Simulation summary

1. one C guest atom on free-standing monolayer h-BN containing a four-atom pore (one N site and its three neighbours) with 6 rim O substituents, in the landing configuration: HSE06-D3(BJ) on r2SCAN+rVV10 geometries (remark: bonds of the sheet break open; the atom pulls one of the sheet's from its place) calculated zone-center energy gap in a periodic sheet of 68 atoms 3.34 eV